DFT results

Within DFT-r2SCAN, CoCaO3 [Cmcm, #63] is found to have a calculated density of 4.94 g/cm3, a formation energy ΔE_cp relative to the most competing phases of 50 meV atom⁻¹, a cohesive energy per atom of 5.05 eV atom⁻¹ and a density of states at the Fermi level of 0.25 per eV per atom.
Within the study of a defect in DD-RSH-CAM (with r2SCAN+rVV10's lattice and size correction), interstitial Ca in Sn3O4 [P21/c] is found to have a DD-RSH-CAM acceptor ionisation energy of the defect, measured from the valence band edge of 2.76 eV and a min(E_T − E_V, E_C − E_T) for the deepest defect level in DD-RSH-CAM of 1.39 eV.
MgCdSe2 [P-4m2] was studied in r2SCANh, where its magnetization M equals 0.00 μ_B/atom.
Within DFT-r2SCAN, Ti3Ni4Si4 [Immm] is found to have a mean atomic volume of 12.8 Å³ per atom.
the GaPt3Pd6(100) surface [P21/m, #11] was studied in DFT-r2SCAN, where its surface energy equals 1.71 J/m2.
ZnCdTe2 [I-42d, #122] was studied in HSE06 with spin-orbit coupling where it matters, at 300 K, where its HSE06 density-of-states hole mass m_dh equals 0.62 m0.
Within DFT-r2SCAN, HfBi8Lu7O32 [I4, #79] is found to have a computed band gap of 0.00 eV.
Within RPBE, the Ru19Th5P12(10-10) surface [P-62m, #189] is found to have a RPBE adsorption energy of H of -0.913 eV.
Within derived from HSE06, and from the study of self-trapping (r2SCAN, with the carrier's self-interaction removed), with any spin-orbit correction, La3BiO6 [R-3] is found to have a computed self-trapped electron level above the VBM (any SOC correction included in the gap) of 0.82 eV.
Within DFT-r2SCAN, GaZnTi6 [Pm-3, #200] is found to have a bulk elastic modulus of 116 GPa.
Within r2SCAN+U, scaled to measurement, schafarzikite-type MgSb2O4 is found to have a r2SCAN+U-derived photon energy of Mn(II) emission of 1.66 eV.
Within RPA, on RPBE's structures, the (10-10) surface of Hf5NiSb3 [P63/mcm] is found to have a CO adsorption energy E_ads calculated within the random-phase approximation (RPA) of -1.52 eV.
Within r2SCAN+rVV10, YBiO3 [R3c] is found to have a mean atomic volume of 15.5 Å³ per atom.
Within DFT-r2SCAN, interstitial Cu in La2MgRuO6 [R-3] is found to have an E_bind (single Cu interstitial) of -3.72 eV, a V(host + one Cu atom) − V(host) of 18.9 Å³ and a net spin moment change of the simulation cell after inserting one copper atom of -1 Bohr magnetons.
Sm2Hf2O7 [Fd-3m] was studied in the study of doping limits (r2SCAN, against HSE06's band edges), where its n-type doping limit below the conduction band minimum equals 0.61 eV.
Within r2SCAN+rVV10, hexagonal perovskite Nb4Ba5O15 is found to have a calculated density of 6.31 g/cm3, a formation energy ΔE_cp relative to the most competing phases of -58 meV atom⁻¹ and a cohesive energy per atom of 6.65 eV atom⁻¹.